First-principles data

Within SevenNet-0 (machine-learned potential), monoclinic In$_2$Ni$_6$AuAg (Cm) is found to have a v$_t$ (polycrystal) of 1.623 km s⁻¹ and a Debye characteristic temperature from elastic data of 225.6 K.